Within HSE06, Cd₂As₃I (space group No. 15) is found to have a theoretical minimum vertical gap between the valence and conduction bands of 1.85 eV. Within r2SCAN+U, corrugated-layer LiFeO₂ is found to have a cell volume per atom of 9.1 A^3/atom. KCr₂O₄ (space group No. 11) was studied in r2SCAN+rVV10, where its enthalpy of formation equals -2.30 eV atom⁻¹. CsRu₂O₅F (space group No. 109) was studied in r2SCAN, where its cell volume per atom equals 14.8 A^3/atom. Li2BeF4 (space group R-3) was studied in r2SCAN, where its mass density equals 2.19 g/cm³, its formation energy ΔEcp relative to the most competing phases equals -8 meV per atom and its cohesive energy Ec equals 4.83 eV atom⁻¹. Li₂ZnSiO₄ (space group No. 20) (start: r²SCAN) was studied in G0W0@r2SCAN, where its lowest direct r2SCAN+G0W0 bandgap equals 7.20 eV and its G₀W₀/r²SCAN gap difference Eg(direct) − Eg(fundamental) equals 0.05 eV. Within r2SCAN, Li₂EuSn (space group No. 225) is found to have a rigidity modulus of 28 GPa and a Young's modulus of 67 GPa. Within r2SCAN+rVV10, TlAgCdSe2 (space group P-3m1) is found to have a bulk modulus B0 of 37 GPa. Within r2SCAN, RbY₂SbO₅ (space group No. 69) is found to have a cell volume per atom of 17.2 A^3/atom. Within r2SCAN, LaPtIn4 (space group Cmcm) is found to have an enthalpy of formation of -0.70 eV atom⁻¹. Within r2SCANh, BaNd₂ZnS₅ (space group No. 140) (remark: 4f levels left out) is found to have a theoretical minimum vertical gap between the valence and conduction bands of 2.12 eV. BaSr₂Bi₂ (space group No. 164) was studied in r2SCAN, where its theoretical E_gap equals 1.38 eV.